Calculations on Hf2ZrSb [#63] with r2SCAN meta-GGA yield a states at the Fermi level of 0.78 per eV per atom.